Calculated properties

Al4InGa3N8 (space group No. 8) by r2SCAN => ΔE_mix vs. P3m1 AlGaN2 and P3m1 AlInN2 10.25 meV atom⁻¹
Al4In3GaN8 (space group Cm) by HSE06 (remark: doubtful: it includes the strain energy of another functional's geometry) => ΔE_mix vs. P3m1 AlGaN2 and P3m1 AlInN2 10.20 meV atom⁻¹